Relaxed structures from a DFT study of these cases:
- a 2-atom Co cluster on α-cristobalite SiO2(101) with 2.4 OSiMe3 and 2.4 OH per nm²
- a single Co adatom on α-cristobalite SiO2(101) with 2.4 OSiMe3 and 2.4 OH per nm²
- a 3-atom Co cluster on α-cristobalite SiO2(101) with 2.4 OSiMe3 and 2.4 OH per nm²
- a 4-atom Co cluster on α-cristobalite SiO2(101) with 2.4 OSiMe3 and 2.4 OH per nm²
- a 5-atom Co cluster on α-cristobalite SiO2(101) with 2.4 OSiMe3 and 2.4 OH per nm²
- a 6-atom Co cluster on α-cristobalite SiO2(101) with 2.4 OSiMe3 and 2.4 OH per nm²

They can include metastable forms and reference structures, such as a clean host or a free molecule. Learned potentials proposed many of the starting structures, and made any amorphous part.

A slab (C12Co3H48O64Si36, net moment 5 μB), relaxed in r2SCAN+rVV10 with the first 40 atoms held:
163
Lattice="12.8567 0 0 -2.0524 12.6918 0 0 0 30.6" pbc="T T F"
H 7.08 2.814 2
H 3.353 5.987 2
H -0.375 9.16 2
H 8.755 12.333 2
H 1.73 0.184 2.474
H 10.859 3.357 2.474
H 7.132 6.53 2.474
H 3.405 9.703 2.474
O 5.86 1.102 3.332
O 2.133 4.275 3.332
O 11.262 7.448 3.332
O 7.535 10.621 3.332
Si 6.589 2.542 3.355
Si 2.862 5.715 3.355
Si -0.866 8.888 3.355
Si 8.264 12.061 3.355
Si 2.254 0.294 3.843
O 9.266 0.518 3.774
Si 11.383 3.467 3.843
O 5.539 3.691 3.774
Si 7.656 6.64 3.843
O 1.812 6.864 3.774
Si 3.929 9.813 3.843
O 10.942 10.037 3.774
O 0 2.816 3.898
O 9.129 5.989 3.898
O 5.402 9.162 3.898
O 1.675 12.335 3.898
Si 5.232 0.017 4.345
O 2.383 1.84 4.29
Si 1.505 3.19 4.345
O 11.512 5.013 4.29
Si 10.634 6.363 4.345
O 7.785 8.186 4.29
Si 6.907 9.536 4.345
O 4.058 11.358 4.29
O 7.806 2.577 4.414
O 4.078 5.75 4.414
O 0.351 8.923 4.414
O 9.48 12.096 4.414
Si 9.104 1.724 4.834
Si 5.374 4.891 4.85
Si 1.651 8.069 4.827
O 10.411 2.67 4.867
O 6.681 5.843 4.865
O 2.954 9.021 4.866
Si 10.779 11.231 4.855
O -0.777 12.192 4.866
O 5.262 0.646 5.84
O 10.698 6.988 5.832
O 6.941 10.153 5.846
O 1.506 3.801 5.854
O 8.872 1.128 6.308
O 5.155 4.303 6.334
O 1.442 7.445 6.291
O 10.615 10.591 6.33
O 9.519 5.108 7.21
O 5.781 8.269 7.233
O 1.966 11.502 7.189
Si 4.737 0.261 7.319
O 0.352 1.99 7.334
Si 10.19 6.577 7.306
Si 6.454 9.734 7.328
Si 1.064 3.444 7.373
O 11.019 0.569 7.736
O 7.316 3.74 7.737
O 3.606 6.886 7.741
Si 2.135 7.539 7.738
Si 9.537 1.198 7.771
Si 5.819 4.346 7.808
O 9.076 7.643 7.785
Si -1.652 10.679 7.839
O 3.688 1.336 7.884
O -0.152 10.069 7.922
O 5.348 10.779 7.88
O -0.013 4.507 7.955
O 2.283 9.089 8.197
Si 1.379 10.424 8.234
Si 12.504 0.897 8.286
O 9.646 2.713 8.326
Si 8.806 4.093 8.256
Si 5.09 7.242 8.28
O -1.559 12.226 8.274
O 5.966 0.194 8.37
O 2.324 3.478 8.374
O 5.938 5.873 8.35
O 11.408 6.633 8.361
O 7.675 9.76 8.383
O 8.598 0.322 8.738
O 1.182 6.745 8.744
O 4.922 3.478 8.815
Si 8.946 8.866 8.837
O 10.259 9.806 8.809
Si 5.235 12.083 8.833
Si 3.569 2.59 8.922
Si -0.144 5.832 8.885
O 12.45 1.403 9.838
O 8.821 4.715 9.751
O 5.078 7.865 9.78
O 1.51 11.05 9.757
H 8.468 5.602 9.875
H 4.844 8.789 9.899
H 12.214 2.315 10.049
H 2.412 11.181 10.085
O 8.715 8.246 10.296
O 3.369 2.159 10.436
O 5.082 11.649 10.383
O -0.276 5.534 10.459
H 2.888 5.927 10.727
H 7.876 2.02 10.815
H 10.158 0.239 10.918
H 1.635 8.363 10.913
H -0.119 8.48 10.931
H 7.903 11.202 11.149
Co 0.172 11.82 11.152
H 2.922 12.678 11.319
H 2.339 4.412 11.439
C 0.743 8.072 11.47
C 2.359 5.493 11.578
C 7.652 12.181 11.567
Co 0.629 0.696 11.686
C 7.452 1.529 11.694
H 6.381 1.738 11.714
Si 0.647 6.214 11.691
Si 5.804 12.403 11.713
Si 2.798 1.297 11.774
H 0.111 3.296 11.814
H 9.998 5.977 11.901
Si 8.619 8.052 11.932
Co -1.745 11.043 12.003
H 8.293 5.603 12.142
H 6.198 7.679 12.11
H 10.805 9.136 12.101
H 6.556 9.402 12.101
C 2.131 12.636 12.072
H 1.821 11.575 12.205
C 0.002 2.391 12.424
C 9.082 6.316 12.389
H 0.774 8.579 12.439
H 11.775 2.159 12.465
H 2.946 5.704 12.475
C 6.891 8.435 12.481
H 8.133 12.266 12.546
H 7.899 2.006 12.571
H 9.423 10.269 12.602
C 9.859 9.252 12.68
H 4.626 0.193 13.039
H 4.386 10.815 13.01
C 3.158 2.406 13.249
H 4.205 2.728 13.237
C 5.158 11.55 13.246
H 2.522 3.286 13.297
C -0.213 5.863 13.303
H 0.323 2.633 13.44
H -0.591 4.842 13.362
H 9.238 6.257 13.47
H -1.047 6.551 13.451
H 6.821 8.459 13.572
H 10.081 9.044 13.728
H 5.96 11.033 13.776
H 4.721 12.273 13.936
H 0.485 6.014 14.131
H 2.99 1.827 14.162

A slab (C12Co3H48O64Si36, net moment 5 μB), relaxed in r2SCAN+rVV10 with the first 40 atoms held:
163
Lattice="12.8567 0 0 -2.0524 12.6918 0 0 0 30.6" pbc="T T F"
H 7.08 2.814 2
H 3.353 5.987 2
H -0.375 9.16 2
H 8.755 12.333 2
H 1.73 0.184 2.474
H 10.859 3.357 2.474
H 7.132 6.53 2.474
H 3.405 9.703 2.474
O 5.86 1.102 3.332
O 2.133 4.275 3.332
O 11.262 7.448 3.332
O 7.535 10.621 3.332
Si 6.589 2.542 3.355
Si 2.862 5.715 3.355
Si -0.866 8.888 3.355
Si 8.264 12.061 3.355
Si 2.254 0.294 3.843
O 9.266 0.518 3.774
Si 11.383 3.467 3.843
O 5.539 3.691 3.774
Si 7.656 6.64 3.843
O 1.812 6.864 3.774
Si 3.929 9.813 3.843
O 10.942 10.037 3.774
O 0 2.816 3.898
O 9.129 5.989 3.898
O 5.402 9.162 3.898
O 1.675 12.335 3.898
Si 5.232 0.017 4.345
O 2.383 1.84 4.29
Si 1.505 3.19 4.345
O 11.512 5.013 4.29
Si 10.634 6.363 4.345
O 7.785 8.186 4.29
Si 6.907 9.536 4.345
O 4.058 11.358 4.29
O 7.806 2.577 4.414
O 4.078 5.75 4.414
O 0.351 8.923 4.414
O 9.48 12.096 4.414
Si 9.108 1.721 4.829
Si 1.644 8.068 4.841
Si 10.776 11.234 4.848
O 10.406 2.679 4.864
Si 5.379 4.893 4.853
O 6.68 5.849 4.866
O 2.956 9.012 4.869
O -0.772 12.185 4.864
O 5.279 0.612 5.849
O 1.523 3.819 5.841
O 10.698 7.041 5.806
O 6.907 10.135 5.863
O 8.916 1.087 6.29
O 1.394 7.483 6.324
O 10.556 10.608 6.316
O 5.22 4.313 6.356
O 9.414 5.173 7.062
O 0.449 1.893 7.223
Si 10.139 6.613 7.248
Si 4.796 0.238 7.345
Si 1.053 3.378 7.329
O 5.694 8.341 7.315
O 2.063 11.46 7.31
Si 6.439 9.779 7.373
O 11.101 0.577 7.746
Si 9.632 1.22 7.73
O 3.714 1.331 7.832
O 3.513 6.895 7.762
Si 2.026 7.518 7.803
O 9.059 7.68 7.771
O -0.144 10.044 7.751
Si -1.634 10.676 7.788
O -0.079 4.408 7.878
Si 5.8 4.407 7.864
O 7.311 3.833 7.962
O 5.401 10.866 7.974
O 9.723 2.786 8.133
Si 8.875 4.139 8.179
Si 12.599 0.909 8.322
O 2.305 3.477 8.346
O 11.35 6.563 8.307
Si 4.979 7.293 8.318
Si 1.325 10.421 8.314
O -1.491 12.192 8.296
O 6.039 0.301 8.376
O 5.859 5.939 8.392
O 2.155 9.027 8.391
O 7.689 9.777 8.4
O 8.672 0.431 8.744
O 4.879 3.514 8.836
Si -0.243 5.705 8.812
O 1.087 6.626 8.771
Si 8.97 8.895 8.841
O 10.302 9.806 8.794
Si 3.552 2.581 8.852
Si 5.302 12.201 8.89
O 9.198 4.827 9.647
O -0.217 1.539 9.768
O 4.902 7.891 9.828
O 1.301 11.014 9.825
H 4.395 8.7 9.946
H 8.602 5.51 9.979
H 0.932 11.894 9.953
H 7.174 2.121 10.247
O 3.313 2.018 10.326
O 8.807 8.272 10.31
O -0.522 5.317 10.387
O 5.211 11.91 10.477
H 0.143 8.472 10.586
H 6.621 6.238 10.847
H 8.148 12.648 10.817
Co 11.263 1.83 10.931
Co 10.586 4.064 11.11
H 2.44 6.855 11.096
H 11.366 8.085 11.126
H 6.195 9.624 11.149
C 7.245 1.922 11.319
H 2.279 5.122 11.353
C -0.434 8.011 11.39
Si 7.921 0.196 11.679
C 9.749 0.375 11.732
H 6.245 2.01 11.745
H 7.733 2.861 11.735
C 1.954 6.1 11.715
Si 0.099 6.254 11.676
C 7.188 6.415 11.763
Si 8.031 8.08 11.764
H 4.815 3.955 11.858
H 7.888 5.59 11.933
H 4.702 0.049 12.002
Si 3.217 2.035 11.975
Co 9.394 2.364 12.044
H 0.995 3.126 11.953
C 6.838 9.471 12.013
H 0.849 1.406 12.237
H 7.382 10.402 12.188
H 9.287 3.943 12.271
H -0.272 8.613 12.289
H 0.985 12.289 12.346
H 10.924 2.635 12.408
C 3.8 0.357 12.534
C 1.45 2.285 12.481
H 6.465 6.374 12.583
H 8.159 12.578 12.596
C 4.289 3.421 12.653
H 2.325 6.214 12.737
H 6.2 9.285 12.881
H 10.029 7.323 13.046
C 9.304 8.133 13.12
H 9.853 9.078 13.111
H 3.679 4.15 13.189
H 11.139 5.411 13.198
C -0.631 5.538 13.23
H 4.294 11.714 13.205
C 5.206 12.301 13.325
H 5.04 3.049 13.354
H -0.2 4.562 13.462
H 4.018 0.344 13.605
H 1.372 2.467 13.556
H 5.939 11.68 13.842
H 7.023 0.457 13.974
H -0.409 6.213 14.063
H 8.809 8.044 14.091

A slab (C12Co3H48O64Si36, net moment 5 μB), relaxed in r2SCAN+rVV10 with the first 40 atoms held:
163
Lattice="12.8567 0 0 -2.0524 12.6918 0 0 0 30.6" pbc="T T F"
H 7.08 2.814 2
H 3.353 5.987 2
H -0.375 9.16 2
H 8.755 12.333 2
H 1.73 0.184 2.474
H 10.859 3.357 2.474
H 7.132 6.53 2.474
H 3.405 9.703 2.474
O 5.86 1.102 3.332
O 2.133 4.275 3.332
O 11.262 7.448 3.332
O 7.535 10.621 3.332
Si 6.589 2.542 3.355
Si 2.862 5.715 3.355
Si -0.866 8.888 3.355
Si 8.264 12.061 3.355
Si 2.254 0.294 3.843
O 9.266 0.518 3.774
Si 11.383 3.467 3.843
O 5.539 3.691 3.774
Si 7.656 6.64 3.843
O 1.812 6.864 3.774
Si 3.929 9.813 3.843
O 10.942 10.037 3.774
O 0 2.816 3.898
O 9.129 5.989 3.898
O 5.402 9.162 3.898
O 1.675 12.335 3.898
Si 5.232 0.017 4.345
O 2.383 1.84 4.29
Si 1.505 3.19 4.345
O 11.512 5.013 4.29
Si 10.634 6.363 4.345
O 7.785 8.186 4.29
Si 6.907 9.536 4.345
O 4.058 11.358 4.29
O 7.806 2.577 4.414
O 4.078 5.75 4.414
O 0.351 8.923 4.414
O 9.48 12.096 4.414
Si 9.108 1.721 4.829
Si 1.644 8.067 4.841
Si 10.776 11.234 4.848
O 10.406 2.679 4.864
Si 5.379 4.892 4.853
O 6.68 5.849 4.865
O 2.956 9.012 4.869
O -0.772 12.184 4.864
O 5.278 0.612 5.849
O 1.523 3.819 5.841
O 10.701 7.042 5.805
O 6.907 10.134 5.863
O 8.917 1.087 6.291
O 1.394 7.482 6.324
O 10.555 10.608 6.316
O 5.219 4.313 6.356
O 9.414 5.173 7.059
O 0.448 1.892 7.222
Si 10.139 6.611 7.246
Si 4.796 0.237 7.345
Si 1.053 3.377 7.329
O 5.694 8.34 7.315
O 2.062 11.458 7.307
Si 6.439 9.777 7.373
O 11.1 0.577 7.748
Si 9.631 1.22 7.731
O -0.146 10.043 7.749
O 3.713 1.329 7.835
O 3.513 6.895 7.765
Si 2.025 7.518 7.803
O 9.059 7.679 7.768
Si -1.636 10.675 7.788
O -0.079 4.408 7.876
Si 5.8 4.406 7.864
O 7.311 3.833 7.959
O 5.402 10.865 7.974
O 9.723 2.787 8.135
Si 8.874 4.14 8.177
Si 12.599 0.909 8.322
O 2.305 3.475 8.347
O 11.349 6.562 8.308
Si 4.979 7.292 8.319
Si 1.323 10.421 8.312
O -1.492 12.191 8.298
O 6.038 0.299 8.376
O 5.859 5.938 8.393
O 2.154 9.027 8.39
O 7.688 9.775 8.4
O 8.67 0.432 8.744
O 4.88 3.513 8.836
Si -0.243 5.704 8.812
O 1.085 6.627 8.771
Si 8.969 8.892 8.84
O 10.302 9.803 8.794
Si 3.552 2.58 8.854
Si 5.302 12.2 8.891
O 9.198 4.828 9.645
O -0.215 1.542 9.767
O 4.905 7.891 9.829
O 1.298 11.014 9.822
H 4.398 8.7 9.949
H 0.923 11.891 9.949
H 8.631 5.546 9.954
O 3.313 2.02 10.329
H 7.173 2.12 10.255
O 8.806 8.261 10.306
O -0.522 5.315 10.386
O 5.211 11.908 10.477
H 0.196 8.465 10.619
H 8.15 12.643 10.816
Co 11.265 1.831 10.932
H 6.602 6.245 10.871
Co 10.585 4.063 11.11
H 2.463 6.804 11.079
H 11.41 8.09 11.144
H 6.199 9.621 11.16
C 7.245 1.918 11.326
H 2.278 5.072 11.331
C -0.392 8 11.413
Si 7.923 0.191 11.681
C 9.753 0.371 11.731
H 7.73 2.857 11.745
C 1.973 6.053 11.7
Si 0.12 6.233 11.678
H 6.245 2.001 11.753
C 7.189 6.416 11.776
Si 8.038 8.077 11.766
H 4.809 3.944 11.887
H 7.888 5.587 11.925
H 4.728 0.037 11.975
Si 3.224 2.011 11.978
Co 9.399 2.358 12.045
H 0.991 3.081 11.982
C 6.852 9.474 12.018
H 0.861 1.356 12.241
H 7.398 10.406 12.179
H 9.289 3.937 12.272
H -0.229 8.587 12.321
H 1.017 12.258 12.323
H 10.931 2.631 12.406
C 3.825 0.332 12.514
C 1.456 2.236 12.494
H 6.485 6.376 12.612
H 8.161 12.572 12.595
C 4.284 3.397 12.674
H 2.355 6.158 12.719
H 6.223 9.296 12.894
H 10.042 7.314 13.033
C 9.321 8.128 13.112
H 9.875 9.07 13.099
H 3.666 4.114 13.216
H 11.162 5.424 13.224
C -0.604 5.515 13.234
H 4.334 11.651 13.198
C 5.211 12.288 13.326
H 5.036 3.022 13.373
H -0.201 4.523 13.444
H 4.048 0.31 13.584
H 1.383 2.402 13.573
H 5.966 11.715 13.865
H 6.97 0.439 13.957
H -0.343 6.17 14.072
H 8.833 8.041 14.087

A slab (C12Co3H48O64Si36, net moment 5 μB), relaxed in PBEsol with the first 40 atoms held:
163
Lattice="12.8567 0 0 -2.0524 12.6918 0 0 0 30.6" pbc="T T F"
H 7.08 2.814 2
H 3.353 5.987 2
H -0.375 9.16 2
H 8.755 12.333 2
H 1.73 0.184 2.474
H 10.859 3.357 2.474
H 7.132 6.53 2.474
H 3.405 9.703 2.474
O 5.86 1.102 3.332
O 2.133 4.275 3.332
O 11.262 7.448 3.332
O 7.535 10.621 3.332
Si 6.589 2.542 3.355
Si 2.862 5.715 3.355
Si -0.866 8.888 3.355
Si 8.264 12.061 3.355
Si 2.254 0.294 3.843
O 9.266 0.518 3.774
Si 11.383 3.467 3.843
O 5.539 3.691 3.774
Si 7.656 6.64 3.843
O 1.812 6.864 3.774
Si 3.929 9.813 3.843
O 10.942 10.037 3.774
O 0 2.816 3.898
O 9.129 5.989 3.898
O 5.402 9.162 3.898
O 1.675 12.335 3.898
Si 5.232 0.017 4.345
O 2.383 1.84 4.29
Si 1.505 3.19 4.345
O 11.512 5.013 4.29
Si 10.634 6.363 4.345
O 7.785 8.186 4.29
Si 6.907 9.536 4.345
O 4.058 11.358 4.29
O 7.806 2.577 4.414
O 4.078 5.75 4.414
O 0.351 8.923 4.414
O 9.48 12.096 4.414
Si 9.107 1.723 4.842
O 10.418 2.673 4.883
Si 5.377 4.889 4.86
O 6.687 5.842 4.882
Si 1.655 8.064 4.852
O 2.957 9.027 4.883
Si 10.777 11.236 4.863
O -0.766 12.186 4.883
O 10.674 6.991 5.846
O 5.31 0.624 5.855
O 1.524 3.805 5.857
O 6.933 10.147 5.859
O 8.871 1.128 6.323
O 5.16 4.28 6.348
O 1.47 7.452 6.338
O 10.539 10.667 6.364
O 9.482 5.132 7.244
O 0.431 1.931 7.322
Si 10.181 6.591 7.34
O 5.776 8.295 7.299
O 2.003 11.518 7.283
Si 4.814 0.262 7.352
Si 1.082 3.416 7.37
Si 6.459 9.758 7.367
O 11.058 0.572 7.714
Si 9.577 1.22 7.774
O 3.733 1.361 7.84
O 7.32 3.707 7.793
Si 5.836 4.367 7.823
Si 2.122 7.552 7.821
O -0.185 10.099 7.8
O -0.029 4.45 7.949
O 3.61 6.936 7.872
O 9.095 7.663 7.878
Si -1.686 10.714 7.858
O 5.385 10.847 7.917
Si 12.515 0.925 8.338
O 9.721 2.744 8.313
Si 8.815 4.092 8.3
O 5.982 5.894 8.333
O 2.179 9.1 8.315
Si 1.314 10.453 8.278
O 6.019 0.257 8.438
O 2.339 3.497 8.39
O 11.431 6.616 8.372
Si 5.115 7.279 8.394
O 7.704 9.813 8.406
O -1.56 12.228 8.442
O 8.655 0.387 8.797
O 1.184 6.692 8.813
Si 3.596 2.597 8.885
O 4.929 3.522 8.871
Si -0.145 5.77 8.892
Si 8.946 8.903 8.918
O 10.286 9.823 8.874
Si 5.295 12.128 8.903
O 12.421 1.533 9.847
O 8.855 4.655 9.825
O 1.283 11.066 9.83
H 12.103 2.448 9.937
O 5.244 7.831 9.893
H 1.055 12.01 9.954
H 8.254 5.385 10.06
O 3.349 1.982 10.355
O 8.722 8.361 10.416
O -0.31 5.358 10.453
H 4.528 8.334 10.456
O 5.238 11.74 10.48
H -0.075 8.505 10.684
H 7.653 2.215 10.848
H 11.077 8.073 11.038
H 10.04 0.603 11.164
H 6.62 6.16 11.158
H 6.428 9.876 11.188
Co 2.404 10.105 11.219
H 6.03 1.65 11.312
H 2.215 6.753 11.262
C -0.751 8.046 11.426
C 7.087 1.666 11.617
H 1.007 3.569 11.692
Si -0.145 6.336 11.81
Si 5.694 12.632 11.847
H 4.021 4.588 11.91
Si 7.976 8.113 11.887
C 9.605 0.019 11.99
H 0.668 1.857 12.033
Si 3.111 2.276 11.986
H 8.12 5.611 12.021
C 7.324 6.371 11.982
Co 2.951 8.241 12.004
Co 4.424 10.014 11.963
H 8.036 11.723 11.988
C 1.685 6.519 12.247
C 6.619 9.37 12.155
C 1.327 2.701 12.29
H -0.697 8.676 12.329
H 5.276 3.44 12.418
H 4.486 0.25 12.535
C 4.209 3.687 12.518
H 5.684 8.803 12.504
H 7.168 2.234 12.559
H 0.697 12.603 12.631
H 2.146 5.619 12.685
C 3.517 0.674 12.847
H 9.869 0.524 12.934
H 10.723 5.329 12.874
H 6.742 6.273 12.915
H 6.954 10.092 12.913
H 1.728 7.358 13.021
C 11.776 5.472 13.167
C 9.229 8.382 13.244
H 9.72 9.364 13.152
H 10.009 7.608 13.263
H 4.173 10.951 13.344
H 1.182 2.943 13.356
H -0.65 4.478 13.362
C 4.951 11.824 13.371
H 4.016 3.947 13.572
H 3.54 0.802 13.941
H 4.325 12.582 13.877
H 11.8 6.049 14.105
H 5.745 11.532 14.078
H 8.705 8.358 14.215

A slab (C12Co3H48O64Si36, net moment 5 μB), relaxed in rev-vdW-DF2 with the first 40 atoms held:
163
Lattice="12.8567 0 0 -2.0524 12.6918 0 0 0 30.6" pbc="T T F"
H 7.08 2.814 2
H 3.353 5.987 2
H -0.375 9.16 2
H 8.755 12.333 2
H 1.73 0.184 2.474
H 10.859 3.357 2.474
H 7.132 6.53 2.474
H 3.405 9.703 2.474
O 5.86 1.102 3.332
O 2.133 4.275 3.332
O 11.262 7.448 3.332
O 7.535 10.621 3.332
Si 6.589 2.542 3.355
Si 2.862 5.715 3.355
Si -0.866 8.888 3.355
Si 8.264 12.061 3.355
Si 2.254 0.294 3.843
O 9.266 0.518 3.774
Si 11.383 3.467 3.843
O 5.539 3.691 3.774
Si 7.656 6.64 3.843
O 1.812 6.864 3.774
Si 3.929 9.813 3.843
O 10.942 10.037 3.774
O 0 2.816 3.898
O 9.129 5.989 3.898
O 5.402 9.162 3.898
O 1.675 12.335 3.898
Si 5.232 0.017 4.345
O 2.383 1.84 4.29
Si 1.505 3.19 4.345
O 11.512 5.013 4.29
Si 10.634 6.363 4.345
O 7.785 8.186 4.29
Si 6.907 9.536 4.345
O 4.058 11.358 4.29
O 7.806 2.577 4.414
O 4.078 5.75 4.414
O 0.351 8.923 4.414
O 9.48 12.096 4.414
Si 9.106 1.721 4.846
O 10.42 2.673 4.892
Si 5.376 4.886 4.867
O 6.688 5.844 4.891
Si 1.651 8.061 4.861
O 2.959 9.023 4.893
Si 10.776 11.232 4.871
O -0.764 12.186 4.893
O 10.673 7.016 5.839
O 5.315 0.631 5.853
O 1.549 3.818 5.853
O 6.904 10.154 5.866
O 8.87 1.112 6.323
O 1.444 7.437 6.343
O 5.162 4.259 6.351
O 10.534 10.649 6.371
O 9.441 5.149 7.194
Si 4.783 0.277 7.341
O 0.412 1.933 7.284
Si 10.147 6.611 7.322
O 5.716 8.317 7.315
O 1.979 11.521 7.274
Si 1.06 3.424 7.351
Si 6.411 9.782 7.379
O 11.055 0.55 7.736
Si 9.578 1.217 7.774
O 3.687 1.388 7.784
O 7.314 3.688 7.836
Si 5.829 4.354 7.834
Si 2.092 7.532 7.833
O -0.194 10.064 7.83
O -0.069 4.472 7.874
O 3.575 6.886 7.877
O 9.051 7.685 7.854
Si -1.692 10.7 7.871
O 5.34 10.872 7.952
Si 12.526 0.924 8.327
O 9.744 2.756 8.285
Si 8.827 4.1 8.28
O 5.985 5.895 8.315
O 2.192 9.09 8.308
Si 1.313 10.442 8.281
O 5.972 0.294 8.448
O 2.287 3.505 8.418
O 11.379 6.622 8.379
Si 5.08 7.259 8.389
O 7.657 9.829 8.426
O -1.54 12.227 8.428
O 8.631 0.412 8.795
O 1.134 6.695 8.832
Si 3.559 2.594 8.871
O 4.893 3.526 8.877
Si -0.192 5.756 8.869
Si 8.905 8.913 8.918
O 10.25 9.834 8.89
Si 5.253 12.172 8.928
O 12.466 1.556 9.831
O 8.923 4.703 9.795
O 1.31 11.068 9.831
H 12.129 2.462 9.935
O 5.191 7.793 9.902
H 8.357 5.463 10.014
H 1.048 12.002 9.967
O 3.33 1.927 10.327
O -0.371 5.261 10.405
O 8.669 8.333 10.406
H 4.465 8.236 10.467
O 5.193 11.859 10.524
H 7.881 2.403 10.72
H -0.199 8.366 10.675
H 10.169 0.747 11.044
H 10.944 7.959 10.979
H 6.224 1.91 11.124
H 6.59 6.126 11.184
H 6.239 9.761 11.18
Co 2.301 10.03 11.298
C -0.901 7.922 11.4
C 7.266 1.894 11.475
H 2.071 6.574 11.49
H 0.934 3.438 11.632
H 3.877 4.739 11.551
H 8.075 11.776 11.655
Si 7.854 0.144 11.774
C 9.727 0.097 11.812
Si -0.341 6.193 11.807
Si 3.162 2.376 11.941
Si 7.938 8.105 11.892
C 7.275 6.361 12.013
H 0.774 1.747 12.149
H 5.248 3.742 12.066
H 8.067 5.601 12.078
Co 4.332 9.751 12.092
C 4.177 3.924 12.229
Co 2.74 8.168 12.184
C 6.564 9.354 12.157
C 1.355 2.67 12.297
H -0.867 8.559 12.297
H 7.325 2.489 12.402
C 1.444 6.352 12.411
H 10.428 5.167 12.646
H 4.777 0.613 12.653
H 5.732 8.757 12.668
H 3.107 0.049 12.813
H 10.085 0.448 12.794
H 6.921 10.158 12.813
C 3.765 0.923 12.942
H 1.862 5.457 12.889
H 6.681 6.283 12.938
C 11.451 5.277 13.038
H 9.688 9.37 13.146
H 11.85 4.265 13.211
H 1.449 7.183 13.176
H 4.253 11.425 13.229
H 1.22 2.999 13.34
H 4.051 4.288 13.261
C 9.168 8.406 13.268
H 9.922 7.614 13.356
C 5.099 12.15 13.38
H 6.715 0.272 13.981
H 3.78 1.163 14.017
H 11.4 5.794 14.008
H 5.863 11.662 14.001
H 8.61 8.444 14.219

A slab (C12Co3H48O64Si36, net moment 5 μB), relaxed in PBEsol with the first 40 atoms held:
163
Lattice="12.8567 0 0 -2.0524 12.6918 0 0 0 30.6" pbc="T T F"
H 7.08 2.814 2
H 3.353 5.987 2
H -0.375 9.16 2
H 8.755 12.333 2
H 1.73 0.184 2.474
H 10.859 3.357 2.474
H 7.132 6.53 2.474
H 3.405 9.703 2.474
O 5.86 1.102 3.332
O 2.133 4.275 3.332
O 11.262 7.448 3.332
O 7.535 10.621 3.332
Si 6.589 2.542 3.355
Si 2.862 5.715 3.355
Si -0.866 8.888 3.355
Si 8.264 12.061 3.355
Si 2.254 0.294 3.843
O 9.266 0.518 3.774
Si 11.383 3.467 3.843
O 5.539 3.691 3.774
Si 7.656 6.64 3.843
O 1.812 6.864 3.774
Si 3.929 9.813 3.843
O 10.942 10.037 3.774
O 0 2.816 3.898
O 9.129 5.989 3.898
O 5.402 9.162 3.898
O 1.675 12.335 3.898
Si 5.232 0.017 4.345
O 2.383 1.84 4.29
Si 1.505 3.19 4.345
O 11.512 5.013 4.29
Si 10.634 6.363 4.345
O 7.785 8.186 4.29
Si 6.907 9.536 4.345
O 4.058 11.358 4.29
O 7.806 2.577 4.414
O 4.078 5.75 4.414
O 0.351 8.923 4.414
O 9.48 12.096 4.414
Si 9.107 1.723 4.85
O 10.419 2.672 4.883
Si 5.375 4.893 4.857
O 6.689 5.842 4.882
Si 1.652 8.066 4.854
O 2.962 9.018 4.881
Si 10.781 11.233 4.86
O -0.772 12.197 4.884
O 1.56 3.82 5.843
O 10.709 6.98 5.849
O 5.264 0.606 5.863
O 6.949 10.135 5.861
O 8.889 1.154 6.349
O 1.436 7.47 6.342
O 5.127 4.33 6.354
O 10.578 10.63 6.352
O 9.412 5.181 7.234
O 0.272 2.057 7.278
Si 1.037 3.495 7.337
Si 10.155 6.62 7.328
O 5.659 8.359 7.305
O 1.918 11.541 7.338
Si 4.726 0.277 7.363
Si 6.414 9.793 7.356
Si 9.493 1.288 7.843
O 3.683 1.435 7.809
O 7.25 3.761 7.801
Si 5.769 4.42 7.841
O -0.034 4.615 7.806
Si 2.07 7.611 7.829
O 9.073 7.739 7.779
O 5.369 10.935 7.836
O 10.978 0.635 7.896
O 3.53 6.908 7.88
O -0.189 10.082 7.936
Si -1.665 10.722 7.856
Si 12.502 0.969 8.287
Si 8.734 4.169 8.311
O 2.239 9.146 8.304
O -1.559 12.29 8.303
O 5.943 0.3 8.44
O 9.63 2.816 8.369
O 2.231 3.497 8.422
O 5.919 5.952 8.375
Si 5.025 7.308 8.375
O 7.62 9.786 8.444
Si 1.315 10.488 8.432
O 11.328 6.633 8.45
O 8.546 0.464 8.848
Si 3.53 2.631 8.894
O 4.839 3.593 8.869
Si -0.183 5.828 8.88
O 1.086 6.832 8.852
Si 8.927 8.928 8.874
O 10.218 9.911 8.864
Si 5.207 12.163 8.889
O 8.726 4.798 9.811
O -0.205 1.489 9.859
H 8.362 5.696 9.905
O 5.064 7.896 9.896
O 1.424 11.025 9.938
H 4.677 8.777 10.036
H 12.42 2.4 10.115
O 8.742 8.278 10.345
O 3.265 2.095 10.385
O -0.311 5.249 10.384
O 5.093 11.635 10.411
H 0.664 11.409 10.502
H 8.163 12.119 10.57
H 2.741 5.981 10.853
Co 0.92 0.213 11.006
H 2.571 4.218 11.064
H 7.918 10.444 11.113
H 6.003 2.905 11.344
C 7.796 11.497 11.401
H 8.378 1.661 11.492
C 2.354 5.194 11.52
H 10.549 6.009 11.478
H 11.337 9.306 11.484
H 3.106 12.407 11.47
Si 0.54 5.433 11.826
H 0.605 7.92 11.79
Si 6.026 11.907 11.787
Si 3.828 1.807 11.942
Si 9.211 8.088 11.931
H 4.822 4.072 11.967
C 5.222 3.054 12.105
Co -1.182 11.116 12.088
H 8.956 5.647 12.174
C 9.802 6.352 12.209
C 4.556 0.094 12.312
C 8.046 1.001 12.31
C 10.551 9.365 12.295
H 10.004 10.361 12.288
H 8.442 11.713 12.27
H 2.906 5.26 12.472
C 0.339 7.146 12.529
H 1.839 11.869 12.519
Co 2.389 0.093 12.575
H 7.06 1.343 12.646
H -0.014 3.114 12.598
H 6.88 7.829 12.689
H 5.304 9.741 12.773
C -0.208 4.143 12.948
H -0.676 7.347 12.895
H 11.557 4.281 13.002
H 8.756 1.131 13.145
H 5.691 3.007 13.101
C 7.77 8.355 13.071
C 5.292 10.795 13.091
H 5.207 0.249 13.191
H 10.237 6.286 13.22
H 7.512 9.413 13.208
H 2.083 3.036 13.315
H 11.006 9.178 13.287
H 4.246 11.072 13.291
C 2.704 2.138 13.434
H 1.032 7.26 13.379
H 1.937 1.339 13.753
H 0.191 4.221 13.973
H 5.851 10.868 14.038
H 8.012 7.93 14.059
H 3.382 2.291 14.294
